DFT results

LDA gives La3 Nb1 O7 (Cmcm) (-2.4% uniaxial deformation along [100]) (remark: doubtful) an electron effective mass of 1.37 m_0.

WC gives ordered K0.5Na0.5HTe (Pm) (+2.4% uniaxial deformation along [010]) an electron effective mass of 0.30 m_0.

rVV10 predicts that ReAg2Cl6 (R-3) (remark: not the ground state; doubtful) has an electron effective mass of 1.28 m_0.

r²SCAN+D4 gives ordered Mg0.5Zn0.5O (P3m1) (-1% (10-10) biaxial strain) an electron effective mass of 0.33 m_0.

vdW-DF predicts that ZrTi3O8 (Cmmm) (-2.4% biaxial strain in the (010) plane, other dimensions held) (remark: doubtful) has an electron effective mass of 0.98 m_0.

PBE gives K1 Na1 Nb1 O6 Sb1 (F-43m) an electron effective mass of 0.35 m_0.

optB88-vdW gives Cl2 Cs1 In1 (Cmcm) an electron effective mass of 0.87 m_0.

LDA gives ordered YTa0.5Nb0.5O4 (P2) (pressure: 8 GPa) (remark: doubtful: the k-points may have missed a band edge, or a crossing of bands) an electron effective mass of 2.96 m_0.

LDA gives Ca3 Mn2 O7 (Cmcm) (remark: doubtful: the gap is so narrow that the bands may be inverted) an electron effective mass of 1.37 m_0.

PBE gives Ca2 O6 Sn1 Ti1 (Pmm2) (remark: doubtful) an electron effective mass of 1.11 m_0.

PBE gives ordered Hf0.25Zr0.75O2 (Amm2) (+0.75% uniaxial deformation along [010]) an electron effective mass of 0.86 m_0.

revTPSS predicts that ordered Zn2Sn0.5Si0.5O4 (F-43m) (shear strain of +3.6% between the [110] and [001] directions) (remark: doubtful: the differences between the cells may be largely numerical noise or rounding) has an electron effective mass of 0.23 m_0.